{"compound": "tin ditelluride", "space_group": "Fd-3m", "method": "PBE+D3(BJ)", "density of states within about 0.4 eV of the Fermi energy [states/eV per atom]": 0.641}